## Ga$_{8}$IrSc$_{2}$ (P4/mmm, #123), non-spin-polarized
r2SCAN meta-GGA results
G: 40 GPa
E: 107 GPa

## CuAu-ordered InCuTe$_{2}$
r2SCAN meta-GGA results
G: 22 GPa
E: 57 GPa
experiment: InCuTe2 (chalcopyrite, I-42d): Young's modulus 64 GPa (ultrasound)

## RuIr2Zn (Cmcm)
GGA-PBE results
G: 64 GPa
E: 177 GPa

## Y$_{2}$Na$_{2}$Sb$_{2}$O (I4/mmm, #139)
r2SCAN+rVV10 results
G: 44 GPa
E: 107 GPa

## OsLaBH (P4/nmm, #129)
r2SCAN meta-GGA results
G: 47 GPa
E: 121 GPa

## antiperovskite InLa$_{3}$N (Pm$\bar{3}$m, #221)
r2SCAN meta-GGA results
G: 45 GPa
E: 112 GPa

## PtBaAs (P6$_{3}$/mmc, #194)
r2SCAN meta-GGA results
G: 30 GPa
E: 80 GPa

## Ru$_{7}$Ti$_{2}$Sc$_{2}$As$_{6}$ (Fmmm, #69)
r2SCAN meta-GGA results
G: 94 GPa
E: 243 GPa

## AlNb$_{2}$ (I4/mmm, #139), non-spin-polarized
r2SCAN meta-GGA results
G: 48 GPa
E: 131 GPa

## beta-Si$_{3}$N$_{4}$
r2SCAN meta-GGA results
G: 131 GPa
E: 336 GPa
experiment: shear modulus 123 GPa (β), Young's modulus 300 GPa (ceramic, hot-pressed, fully dense)

## CsReON2 (Pbcm)
r2SCAN meta-GGA results
G: 14 GPa
E: 36 GPa

## Ag$_{2}$Y (P6/mmm, #191)
r2SCAN meta-GGA results
G: 19 GPa
E: 52 GPa

## ReHfB$_{4}$ (Cmmm, #65)
r2SCAN meta-GGA results
G: 189.3 GPa
E: 465 GPa

## CaLiF$_{3}$ (Pnma, #62)
r2SCAN meta-GGA results
G: 44 GPa
E: 110 GPa

## WC-type VN
GGA-PBE results
G: 259.6 GPa
E: 618 GPa
experiment: VN (Fm-3m): shear modulus 159 GPa (isotropic average); VN (cubic, Fm-3m): Young's modulus 380 GPa (298 K)

## Al$_{2}$Ru$_{3}$Pr$_{5}$ (I2$_{1}$3, #199)
r2SCAN meta-GGA results
G: 31 GPa
E: 82 GPa